Calculated properties

| formula | space group | case | theory | remark | result |
|---|---|---|---|---|---|
| chromium hafnium arsenide CrHfAs2 | P-3m1, #164 | +2% biaxial strain in the (0001) plane | PBEsol+DMFT | - | max. long-lived d moment (PM state) 3.299 μB; max. d-shell μ_inst 3.553 μB |
| Zr3VCN | Imm2, #44 | on the lattice of Ti3VCN | PBEsol+DMFT | - | max. long-lived d moment (PM state) 0.180 μB; max. d-shell μ_inst 1.817 μB; effective mass enhancement 1.116 |
| barium vanadium zinc fluoride BaVZnF6 | P312, #149 | - | PBEsol+DMFT | - | max. long-lived d moment (PM state) 2.987 μB; max. d-shell μ_inst 3.013 μB |
| NiSbAs | Pmn2_1, #31 | - | PBEsol+DMFT | - | max. long-lived d moment (PM state) 0.059 μB; max. d-shell μ_inst 1.003 μB; effective mass enhancement 1.110 |
| A15 Mo3Sn | Pm-3n, #223 | +1.6% biaxial strain in the (110) plane | PBEsol+DMFT | - | max. long-lived d moment (PM state) 0.060 μB; max. d-shell μ_inst 1.774 μB; effective mass enhancement 1.123 |
| V | Im-3m, #229 | - | PBEsol+DMFT | - | max. long-lived d moment (PM state) 0.336 μB; max. d-shell μ_inst 1.929 μB; effective mass enhancement 1.353 |
| VPd3 | Pm-3m | - | PBEsol+DMFT | not the ground state | max. long-lived d moment (PM state) 1.710 μB; max. d-shell μ_inst 2.434 μB; effective mass enhancement 2.554 |
| zirconium titanium telluride Zr2TiTe6 | R-3, #148 | - | PBEsol+DMFT | - | max. long-lived d moment (PM state) 0.104 μB; max. d-shell μ_inst 1.526 μB; effective mass enhancement 1.070 |
| Ni-In-Au-Sn compound Ni2InAuSn2 | P-4m2, #115 | on the lattice of Cu2InAuSn2 | PBEsol+DMFT | - | max. long-lived d moment (PM state) 0.056 μB; max. d-shell μ_inst 0.967 μB; effective mass enhancement 1.215 |
| 1T-VSe2 | - | - | PBEsol+DMFT | - | max. long-lived d moment (PM state) 0.622 μB; max. d-shell μ_inst 1.928 μB; effective mass enhancement 1.607 |
| WMo3C4 | P-6m2 | - | PBEsol+DMFT | - | max. long-lived d moment (PM state) 0.064 μB; max. d-shell μ_inst 1.702 μB; effective mass enhancement 1.045 |
| Sc-Ti-Zn compound Sc3TiZn4 | P4/mmm, #123 | - | PBEsol+DMFT | - | max. long-lived d moment (PM state) 0.454 μB; max. d-shell μ_inst 1.795 μB; effective mass enhancement 1.126 |